Within PET-OMAD-S (machine-learned potential), MoRu in #51 is found to have a K_0 of 286 GPa.
Within vdW-DF3-opt1, Hf₃LiAl₂ in #123 is found to have a K_0 of 74 GPa.